crystal; case; theory; minimum nonbonded H(ads)···Ru(surf) distance [angstrom]; largest Zr-N bond length change upon adsorption [angstrom]; largest C-H bond length change upon adsorption [angstrom]
Zr(NEtMe)4 adsorbed on Ru(0001), with a full layer of H in fcc hollows; coverage 0.63 per nm², intact; r2SCAN+rVV10; 2.80; 0.050; -0.012